Calculated properties

gamma-indium monoselenide [No. 160], 2D sheet, 3-layer stack by r2SCAN+D3(BJ) => valence band maximum below the vacuum level 5.76 eV